DFT results

At the the study of doping limits (r2SCAN, against HSE06's band edges) level, PtIn6Ge2O9 (space group No. 225) shows an n-type Fermi-level limit below EC of -0.31 eV, an EF − EV at the p-type doping limit of 1.02 eV and a lesser of the p-type doping limit above EV and the n-type doping limit below EC of -0.31 eV.

At the the study of doping limits (r2SCAN+rVV10, against HSE06's band edges) level, MgZn4O5 (space group No. 119) shows an n-type Fermi-level limit below EC of -1.72 eV and an EF − EV at the p-type doping limit of 0.00 eV.

According to the study of doping limits (r2SCAN, against HSE06's band edges), Th2S3-type titanium sesquioxide has an n-type Fermi-level limit below EC of -0.831 eV and an EF − EV at the p-type doping limit of -1.24 eV.

At the the study of doping limits (r2SCAN, against HSE06's band edges) level, Cu2S (space group P43212) shows an n-type Fermi-level limit below EC of 0.64 eV, an EF − EV at the p-type doping limit of -0.16 eV and a lesser of the p-type doping limit above EV and the n-type doping limit below EC of -0.16 eV.

At the the study of doping limits (r2SCAN, against HSE06's band edges) level, PrSbO4 (space group No. 14) shows an n-type Fermi-level limit below EC of -0.31 eV.

At the the study of doping limits (r2SCAN, against HSE06's band edges) level, silver permanganate (space group No. 14) shows an n-type Fermi-level limit below EC of -0.75 eV and a lesser of the p-type doping limit above EV and the n-type doping limit below EC of -0.75 eV.

At the the study of doping limits (r2SCAN+rVV10, against HSE06's band edges) level, TlAsO2 (space group No. 9) shows an n-type Fermi-level limit below EC of 0.58 eV.

According to the study of doping limits (r2SCAN+rVV10, against HSE06's band edges), Mg2CdTeSe2 (space group No. 36) has an n-type Fermi-level limit below EC of -0.08 eV and an EF − EV at the p-type doping limit of 0.13 eV.

According to the study of doping limits (r2SCAN, against HSE06's band edges), Nd3HoO6 (space group R-3) has an n-type Fermi-level limit below EC of 0.10 eV and an EF − EV at the p-type doping limit of 0.63 eV.

According to the study of doping limits (r2SCAN+rVV10, against HSE06's band edges), Mg2CdSeS2 (space group No. 36) has an n-type Fermi-level limit below EC of -0.17 eV, an EF − EV at the p-type doping limit of 0.22 eV and a lesser of the p-type doping limit above EV and the n-type doping limit below EC of -0.17 eV.

According to the study of doping limits (r2SCAN+rVV10, against HSE06's band edges), Hg3ZnTe4 (space group No. 121) has an n-type Fermi-level limit below EC of -0.31 eV and an EF − EV at the p-type doping limit of -0.42 eV.

According to the study of doping limits (r2SCAN+rVV10, against HSE06's band edges), Cu2HgSnSe2S2 (space group No. 5) has an n-type Fermi-level limit below EC of 0.048 eV and an EF − EV at the p-type doping limit of -0.01 eV.